Simulation summary

compound  system  theory  remark  result
amorphous organosilicate dielectric (SiCOH) averaging 0.33 methyl groups per silicon atom (simulated as Si30C10O55H30)  one He atom, at one cell's lowest site, centred 2.87 Å from the nearest atom of the undisturbed glass, closest contact He to H 2.88 Å  rev-vdW-DF2 on r2SCAN+rVV10 geometries  not checked against measurements; the glass is a bond-switching model  solution energy (relative to the free gas, negative if bound) -0.04 eV
the gas-phase dissociation CHF2CF2⁻ → C2F4⁻ + H  parent molecule: 1,1,2,2-tetrafluoroethyl radical  ωB97M-V//ωB97X-D3(BJ)  not checked against measurements  0 K dissociation energy 3.77 eV
aqueous-phase reaction H2O + Si(CH3)3(NHSi(OH)3) → Si(CH3)3(NH2) + Si(OH)4  undissociated molecules at 1 mol/L in pure water, no explicit solvent  DLPNO-CCSD(T)/CBS//B3LYP-D4 plus ωB97M-V/SMD solvation  checked against only a few measurements  ΔG at 25 °C -35.7 kJ/mol
Al adatom on Al-terminated L12 Al3Zr(110)  ideal cut, lowest-energy termination  RPBE  the same calculation in r2SCAN missed its lab check on pure metals' adatoms  E_m∥, migration barrier in the [001] direction 0.68 eV; activation energy for diffusion along [001] (formation + migration), stoichiometric crystal at 300 °C 1.10 eV; energy barrier for migration parallel to [001] from the lowest metastable minimum on the path 0.36 eV; hopping barrier across [001] 0.34 eV; total activation energy of diffusion (E_form + E_mig), direction perpendicular to [001], stoichiometric crystal at 300 °C 0.76 eV
gas-phase dissociation Rh(EtCp)(cod)⁻ → Rh(EtCp)⁻ + cod  cod: 1,5-cyclooctadiene  ωB97M-V//ωB97X-D3(BJ)  not checked against measurements; the ion is at best metastable  0 K dissociation energy 2.67 eV
interstitial hydrogen in amorphous gallium zinc oxide (Ga:Zn = 5:1)  174-atom sample no. 7  HISS + transition-state theory with r2SCAN prefactors  a learned potential made the glass; the activation energy is too high, to judge by measurements  defect diffusivity at 100 °C in charge state +1, as log10(D in cm²/s) -19.6; defect diffusivity at 200 °C in charge state +1, as log10(D in cm²/s) -15.8; defect diffusivity at 300 °C in charge state +1, as log10(D in cm²/s) -13.2; defect diffusivity at 400 °C in charge state +1, as log10(D in cm²/s) -11.4
pristine Ir(111)  Ga atom (bonded to 3 C) of intact adsorbed GaMe3, coverage 0.98 per nm²  PBEsol ΔSCF on r2SCAN+rVV10 geometries  not checked against measurements; at best metastable, as a reacted form is lower; a charge-transfer final state, so the main line may lie higher  core-level Ga 2p3/2 binding-energy shift (relative to Ga bonded to 3 C in gaseous GaMe3, after adding the adsorbate-free surface's work function) -0.46 eV
reaction Al(CH3CH(CH3)O)(N(CH3)2)* → Al(CH3CH(CH3)O)* + N(CH3)2* on Al-terminated Al3Ti(110)  -  rev-vdW-DF2  -  length of the breaking Al-N bond in the transition state 3.05 angstrom; ν‡ (magnitude of the imaginary frequency, fixed slab) 125 1/cm; transition-state net Bader charge of the adsorbate -0.89 e; zero-point vibrational energy correction to the forward reaction barrier -0.05 eV
the gas-phase reaction MoCl5Br → MoCl5 + Br  -  PBE0-D3(BJ)  -  reactant Mo-Br distance to the leaving group 2.432 angstrom; total Wiberg-Mayer bond index to the leaving ligand 0.99; k_rel (relaxed force constant) of the bond undergoing dissociation 166 N/m; total Bader charge of the departing ligand in the reactant complex -0.30 e; non-ZPE-corrected dissociation energy to fragments in their unrelaxed geometries 185 kJ/mol
gas-phase dissociative ionization e⁻ + Pt(CO)2(SMe2) → Pt(CO)(SMe2) + CO⁺ + 2 e⁻  -  B2GP-PLYP-D3(BJ)//ωB97X-D3(BJ)  not checked against measurements  thermochemical threshold at 0 K 14.94 eV
clean Ge(001)-2×1  reaction C (adatom) + Ge (top layer) → C (top layer) + Ge (adatom) (an adatom's exchange into the top layer), 2.56 nm² cell  transition-state theory on r2SCAN+rVV10  not checked against measurements  common logarithm of the rate constant in s⁻¹ for going from an intermediate over the barrier at 300 °C 10.9; common logarithm of the rate constant in s⁻¹ for going from an intermediate over the barrier at 400 °C 11.1; common logarithm of the rate constant in s⁻¹ for going from an intermediate over the barrier at 500 °C 11.4
tetragonal (P42/nmc) Hf0.5Zr0.5O2 with Y on 6.25% of the cation sites and compensating vacancies on 1.56% of the O sites  clamped to the polar phase's (111) plane at +3% biaxial strain, in its own lowest orientation, one quasi-random Hf15Zr15Y2O63 cell  DFT (LDA)  the same calculation in r2SCAN+rVV10 missed its lab check; the tetragonal cell is distorted, and is tetragonal only on average  direction-averaged clamped-strain static permittivity 35.9; out-of-plane static permittivity at fixed strain, fourfold axis about 55° from the film normal 23.6; lowest principal static κ at fixed strain 20.9; second-largest principal static permittivity at constant strain 33.6; largest principal low-frequency dielectric constant, clamped (fixed strain) 53.2